{"formula": "beta-Si3N4", "sg": "P63/m", "case": "V on Si's site, charge +1", "xc": "r²SCAN", "smallest eigenvalue of the on-site force-constant matrix of V [eV/Å²]": 33.9, "intermediate principal on-site spring constant k_mid of vanadium [eV/Å²]": 39.7, "on-site force constant of V along the stiffest direction [eV/Å²]": 46.5}